First-principles data

Task: estimate the r2SCAN + T-matrix and Boltzmann transport result for nitrogen at the germanium position in zinc-blende Ge0.5Si0.5 (ordered model, neutral, 1 unpaired electron, N relaxed off the site) (remark: this method missed its lab check; leaves out scattering by the defect's spin or reorientation; the real, disordered material conducts heat much less well).
Answer: threshold defect concentration (lowering the lattice thermal conductivity at 300 K by 10%) 3.9e+18 cm⁻³ and threshold defect concentration (lowering the lattice thermal conductivity at 300 K by 50%) 4.7e+19 cm⁻³

Q: What does r2SCAN + T-matrix and Boltzmann transport give for lithium at the gallium position in rhombohedral ZnInGaO4 in #160 (ordered model, charge -2, no free-carrier scattering, averaged over directions) (remark: this method missed its lab check on dopants that give free carriers; the defect's scattering is probably a little low; the real, disordered material conducts heat much less well)?
A: The threshold defect concentration (lowering the lattice thermal conductivity at 300 K by 10%) is 5.7e+19 cm⁻³.

Q: What does r2SCAN + T-matrix and Boltzmann transport give for selenium at the oxygen position in wurtzite ZnO in #186 (neutral, averaged over directions) (remark: this method missed its lab check)?
A: The threshold defect concentration (lowering the lattice thermal conductivity at 300 K by 10%) is 1.3e+19 cm⁻³ and the threshold defect concentration (lowering the lattice thermal conductivity at 300 K by 50%) is 2.6e+20 cm⁻³.

Task: estimate the HSE06 (partly with r2SCAN force constants) + T-matrix and Boltzmann transport result for antimony at the boron position in cubic BAs in #216 (charge +2, no free-carrier scattering) (remark: the same calculation in r2SCAN missed its lab check on dopants that give free carriers; from a small supercell, whose images affect the defect strongly).
Answer: threshold defect concentration (lowering the lattice thermal conductivity at 300 K by 10%) 4.5e+17 cm⁻³ and threshold defect concentration (lowering the lattice thermal conductivity at 300 K by 50%) 4.9e+18 cm⁻³

Task: estimate the HSE06 (partly with r2SCAN force constants) + T-matrix and Boltzmann transport result for an interstitial carbon atom in diamond cubic Si in #227 (neutral) (remark: the same calculation in r2SCAN missed its lab check; rough, as its electronic state depends on the k-points; rough, as an atom is too loosely held to be harmonic).
Answer: threshold defect concentration (lowering the lattice thermal conductivity at 300 K by 10%) 2.7e+18 cm⁻³ and threshold defect concentration (lowering the lattice thermal conductivity at 300 K by 50%) 5.3e+19 cm⁻³

Q: What does HSE06 (partly with r2SCAN force constants) + T-matrix and Boltzmann transport give for boron at the silicon position in beta-Si3N4 in #176 (charge -1, no free-carrier scattering, averaged over directions) (remark: the same calculation in r2SCAN missed its lab check on dopants that give free carriers; the defect's scattering is probably a little low; this method makes the pure crystal's conductivity far too high; a defect's relative effect may be much too large)?
A: The threshold defect concentration (lowering the lattice thermal conductivity at 300 K by 10%) is 4.8e+19 cm⁻³ and the threshold defect concentration (lowering the lattice thermal conductivity at 300 K by 50%) is 8.1e+20 cm⁻³.

Q: What does HSE06 (partly with r2SCAN force constants) + T-matrix and Boltzmann transport give for interstitial Li in α-Al2O3 in R-3c (charge +1, no free-carrier scattering, averaged over directions) (remark: the same calculation in r2SCAN missed its lab check on dopants that give free carriers; the defect's scattering is probably a little low)?
A: The threshold defect concentration (lowering the lattice thermal conductivity at 300 K by 10%) is 1.4e+20 cm⁻³.

Task: estimate the HSE06 (partly with r2SCAN force constants) + T-matrix and Boltzmann transport result for hydrogen at the carbon position in 3C-SiC in #216 (neutral, 1 unpaired electron, H relaxed off the site) (remark: the same calculation in r2SCAN missed its lab check; leaves out scattering by the defect's spin or reorientation; may not be converged in the phonon mesh; from a small supercell, whose images affect the defect strongly).
Answer: threshold defect concentration (lowering the lattice thermal conductivity at 300 K by 10%) 2e+18 cm⁻³ and threshold defect concentration (lowering the lattice thermal conductivity at 300 K by 50%) 3.5e+19 cm⁻³

Task: estimate the HSE06 (partly with r2SCAN force constants) + T-matrix and Boltzmann transport result for selenium at a substitutional site in cubic diamond (C) (charge +2, no free-carrier scattering) (remark: the same calculation in r2SCAN missed its lab check on dopants that give free carriers; from a small supercell, whose images affect the defect strongly).
Answer: threshold defect concentration (lowering the lattice thermal conductivity at 300 K by 10%) 1.2e+18 cm⁻³ and threshold defect concentration (lowering the lattice thermal conductivity at 300 K by 50%) 2.1e+19 cm⁻³

Task: estimate the PBEsol (partly with r2SCAN force constants) + T-matrix and Boltzmann transport result for sulfur at the phosphorus position in ZB InP (charge +1, no free-carrier scattering) (remark: the same calculation in r2SCAN missed its lab check on dopants that give free carriers; the defect's scattering is probably a little low).
Answer: threshold defect concentration (lowering the lattice thermal conductivity at 300 K by 10%) 2.6e+19 cm⁻³ and threshold defect concentration (lowering the lattice thermal conductivity at 300 K by 50%) 4.7e+20 cm⁻³

Q: What does PBEsol (partly with r2SCAN force constants) + T-matrix and Boltzmann transport give for an interstitial oxygen atom in hexagonal GaN (neutral, averaged over directions) (remark: the same calculation in r2SCAN missed its lab check; rough, as an atom is too loosely held to be harmonic)?
A: The threshold defect concentration (lowering the lattice thermal conductivity at 300 K by 10%) is 3.9e+18 cm⁻³ and the threshold defect concentration (lowering the lattice thermal conductivity at 300 K by 50%) is 6.4e+19 cm⁻³.

Q: What does HSE06 (partly with r2SCAN force constants) + T-matrix and Boltzmann transport give for zirconium at the hafnium position in monoclinic HfO2 (neutral, averaged over directions) (remark: the same calculation in r2SCAN missed its lab check; the host's anharmonic force constants fit less well than usual)?
A: The threshold defect concentration (lowering the lattice thermal conductivity at 300 K by 10%) is 3.7e+20 cm⁻³.